Task: estimate the r2SCAN result for lithium aluminum disulfide (LiAlS2) in I-42d, tetragonal.
Answer: hole mass (harmonic mean over directions) 0.761 m_e

Q: What does r2SCAN give for Cd2Zn2SSe3 in R3m, rhombohedral?
A: The formation energy is -0.77 eV/atom.